Calculated properties

reaction Al(Me-amd)(CH3)* → Al(CH3)* + Me-amd* on Al-terminated θ-CuAl2(001), Me-amd: N,N'-dimethylacetamidinate / rev-vdW-DF2 / d_TS(Al-N), breaking bond: 2.77 Å / absolute value of the transition-state imaginary frequency, frozen slab: 41 cm^-1 / net Bader charge of the adsorbate at the transition state: -0.85 e / change in forward activation energy on including zero-point energy: 0.01 eV
oxygen vacancy near the a-HfO2/a-InGa3Zn2O8 interface, 5.8 Å into the amorphous HfO2 from interface 1, total charge +1, reaction: H in the O vacancy → the vacancy + H on a nearby anion / r2SCAN (remark: one path at one site in one model; may include a change elsewhere in the stack; a lower spin state wasn't relaxed; not checked against measurements) / ΔE‡ (forward): 2.57 eV
non-crystalline In–Ga–Zn oxide with [In]:[Ga]:[Zn] = 5:1:6, O atom (of those within 4 Å) whose 1s level changes most at an O vacancy (charge +2) / LAK with a full core hole on r2SCAN geometries (remark: such values missed their lab check; a learned potential made the glass; some sites aren't minima in HSE06; some sites include a lasting rearrangement of the glass) / ⟨ΔE_centroid⟩ (O K-edge XAS, same atom with defect minus without, mean over 16 sites): -0.09 eV / first-moment (centroid) shift ΔE of the O K-edge absorption versus the same atom in the defect-free host, lowest of 16 sites: -0.42 eV / O K-edge absorption centroid shift relative to the same atom without the defect, maximum over 16 sites: 0.19 eV / 1σ width of the distribution of O K-edge absorption centroid shifts over 16 sites: 0.19 eV
gas-phase protolysis Ir(MeCp)(chd) + HCl → Ir(chd)Cl + MeCpH, MeCpH: 1-methylcyclopentadiene, chd: 1,3-cyclohexadiene / PBE0-D3(BJ)//ωB97X-D3(BJ) (remark: the same calculation in ωB97M-V missed its lab check on activation energies) / enthalpy barrier at 298 K with respect to the free reactants on the singlet potential energy surface: 104.3 kJ mol⁻¹
Nb-doped InGaZnO4 (R3m, 25% of Zn sites substituted, 3.1×10²¹ cm⁻³), crystal with separate Ga and Zn layers, neutral dopants in a periodic supercell, undoped r2SCAN lattice parameters, without SOC / TASK on r2SCAN geometries (remark: not checked against measurements) / change in CBM energy due to doping, with the host atom cores as reference: -0.109 eV / spectral weight retained by the conduction band edge: 96 % / Nb-projected weight of the conduction-band edge: 1.3 % / CBM spin splitting (minority − majority): 0.137 eV
a-HfO2 with a surface OH coverage of 6.7 per nm², MoO2Cl2 adsorbed, 1.19 nm² surface unit cell, gas-phase pressure of 10 Pa / transition-state theory on HSE06-D3(BJ)//r2SCAN+rVV10 (remark: not checked against measurements; one patch of a glass that a learned potential made) / log10 of the equilibrium fractional coverage by the intact molecule at 250 °C, ignoring reactions: 0.0
β-Si3N4, cadmium substituting for silicon / HSE06 / ZPL energy for electron capture by the -1 charge state: 4.32 eV / relaxation energy for electron capture in charge state -1: 0.87 eV / mean phonon energy E_ph for capture of an electron by the -1 charge state: 93 meV / lower-bound Huang-Rhys factor for capture of an electron by the defect with charge -1: 9.4 / classical electron capture barrier for charge state -1: 3.44 eV / free-to-bound emission peak (radiative electron capture, initial q = -1): 3.45 eV
bond scission of adsorbed CH2C(C)C(CH)CH2 that gives CH2C(C)C(C)CH2* and H* on ruthenium (10-15) / optB88-vdW//rev-vdW-DF2 (remark: not checked against measurements) / reaction energy relative to isolated adsorbed species, without coadsorbate interactions: -0.33 eV